Q: What does MS1 give for Sc substituting for Ca in a sheet of CaS2O6 (1 in 4) (remark: doubtful: it includes the strain energy of another functional's geometry)?
A: The substitution energy is 2.15 eV.

Task: estimate the r2SCAN+rVV10 result for a 2D form of PdLi2I6.
Answer: ionization potential 6.47 eV

Q: What does HISS give for a Zn3Ni4Ge(100) slab in I4/mmm (slab thickness = 7.7 Å)?
A: The density of states within about 0.2 eV of the Fermi level is 0.356 states/eV per atom.

Q: What does optB88-vdW give for the (100) surface of TiCo in Pnma (10.4 Å film)?
A: The work function is 3.06 eV.

Task: estimate the PBEsol result for a ScLa2Mg5(100) slab in I4/mmm (slab thickness = 12.5 Å) (remark: doubtful: the cell's symmetry or starting geometry may have kept it from a lower structure).
Answer: density of states within about 0.2 eV of the Fermi level 1.031 states/eV per atom

Task: estimate the GW (G0W0 from r2SCAN) result for a 2D form of chromium thiochloride in P3m1 (1 layer thick).
Answer: calculated band gap 3.62 eV

Q: What does PBEsol give for BeZnGe2As4 in I-4?
A: The energy of formation is -0.14 eV per atom.

Task: estimate the r²SCAN result for Cr substituting for Cu (2-fold site) in Cu4O3 in I41/amd (1 in 16).
Answer: substitution energy -0.26 eV

Q: What does GAM give for InZrTe in I4/mmm?
A: The density of states within about 0.2 eV of the Fermi level is 0.477 states/eV per atom.

Task: estimate the optB88-vdW result for a neutral yttrium self-interstitial in Al4Ga2PdY in P4/mmm (32-atom simulation cell).
Answer: density of states within about 0.4 eV of the Fermi level 0.350 states/eV per atom

Task: estimate the rev-vdW-DF2 result for an iron-on-aluminum substitution in MoSi2-type AlAu2 (1/9 substitution) (remark: doubtful: it includes the strain energy of another functional's geometry).
Answer: substitution energy 1.29 eV

Q: What does HISS give for Ti2In in I4/mmm?
A: The density of states within about 0.4 eV of the Fermi level is 0.555 states/eV per atom, the elastic constant C11 is 105.2 GPa, the elastic constant C12 is 181.2 GPa, the elastic constant C13 is 107.2 GPa, the elastic constant C33 is 151.3 GPa and the elastic constant C44 is 115.2 GPa.

Task: estimate the AM05 result for a titanium(II) sulfide(11-20) slab in P63/mmc (slab thickness = 14.4 Å).
Answer: calculated band gap 0.00 eV

Task: estimate the TASK result for SrCaGe4O10 in P1.
Answer: onset of strong absorption (10 per μm) 5.757 eV, reflectance at 589 nm 7.866 %, refractive index at 589 nm 1.780, extinction coefficient at 589 nm 0.000, refractive index at 193 nm 2.022 and extinction coefficient at 193 nm 0.245

Task: estimate the HSE06 result for an antimony-on-tellurium substitution (4-fold site) in MgBaTe2O7 in Ama2 (1/12 substitution).
Answer: lattice constant a 5.571 Å, lattice constant b 15.43 Å, lattice constant c 7.299 Å, mean distance from the doped site to its 4 nearest neighbours 1.983 Å and change in volume per atom 0.299 %

Q: What does r²SCAN give for MgScZn3 in P21/m?
A: The density of states within about 0.4 eV of the Fermi level is 0.465 states/eV per atom.

Task: estimate the MACE-MPA-0 (machine-learned potential) result for a sulfur-on-oxygen substitution in rhombohedral perovskite potassium niobium oxide (1/21 substitution).
Answer: substitution energy 3.65 eV

Task: estimate the r²SCAN result for a phosphorus-on-carbon substitution (next to 3 Mo and 3 Nb) in AlMo2Nb2C3 in P63/mmc (x_P = 16.7%).
Answer: density of states within about 0.4 eV of the Fermi level 0.515 states/eV per atom

Q: What does PBEsol give for Ni12Co2TiZr in I4/mmm?
A: The energy of mixing from TiCoNi6 and ZrCoNi6 in the P4/mmm structure is 3.277 meV/atom, the shear modulus (Hill average) is 90.71 GPa, the Young's modulus (Hill average) is 238.1 GPa, the highest zone-centre vibration of the computed cell is 278.4 cm⁻¹, the Poisson's ratio (Hill average) is 0.312 and the longitudinal speed of sound in a polycrystal is 6.114 km/s.

Task: estimate the BEEF-vdW result for a Ru7Nb6Ta(100) slab in C2/m (slab thickness = 9.2 Å).
Answer: density of states within about 0.2 eV of the Fermi level 0.919 states/eV per atom

Q: What does r2SCAN+D3(BJ) give for neutral selenium on the tellurium site in CuTa4Te4Se4 in F-43m (52-atom simulation cell)?
A: The density of states within about 0.4 eV of the Fermi level is 0.669 states/eV per atom.

Q: What does PBEsol give for Ga2MgSe2Te2 in P1?
A: The calculated band gap is 1.50 eV.

Task: estimate the LDA result for a zinc-on-indium substitution (site 1 of 2) in Al4In2N3P3 in P1 (1/4 substitution) (remark: doubtful: it includes the strain energy of another functional's geometry).
Answer: substitution energy -1.31 eV

Task: estimate the r2SCAN+rVV10 result for a nickel-on-copper substitution (site 4 of 4) in Al3Cu4PtCo2 in P3m1 (1/12 substitution).
Answer: density of states within about 0.4 eV of the Fermi level 0.490 states/eV per atom, spin polarisation near the Fermi level -27.19 %, net spin moment of the cell 10.47 μB and largest spin moment on one atom 1.838 μB

Task: estimate the BEEF-vdW result for a (110)-cut slab of Ni2PtCo2 (roughly 7 angstroms thick, using the ordered phase's crystallographic axes, outermost platinum atoms replaced by palladium).
Answer: density of states within about 0.2 eV of the Fermi level 1.269 states/eV per atom, spin polarisation near the Fermi level -66.61 % and largest spin moment on one atom 1.837 μB

Q: What does HISS give for a Cu5NiRu2(11-20) slab in P3m1 (slab thickness = 3.9 Å) (remark: doubtful)?
A: The work function is 4.29 eV.

Task: estimate the PBEsol result for Cd2Zn2Fr4Sb3As in Imm2.
Answer: volume 37.2 Å³ per atom

Q: What does PBEsol give for Co8Ti3ZrSc4 in Pm-3m?
A: The calculated band gap is 0.00 eV.

Q: What does r²SCAN give for the (11-20) surface of Ti2V2CN3 in R-3m (7.4 Å film)?
A: The mean distance to the nearest neighbour is 1.962 Å, the distance between the film's outermost nuclei is 6.095 Å and the shortest distance between two atoms is 1.844 Å.

Q: What does r²SCAN give for the (100) surface of FeRhCu2 in I-4m2 (5.5 Å film)?
A: The net moment is 1.04 μB per atom.

Q: What does SevenNet-l3i5+D3(BJ) (machine-learned potential) give for a zirconium-on-cadmium substitution in orthorhombic cadmium orthostannate (1/8 substitution)?
A: The substitution energy is -3.60 eV.

Task: estimate the HISS result for an Au4NiY5(101) slab in P4/mmm (slab thickness = 6.9 Å).
Answer: calculated band gap 0.00 eV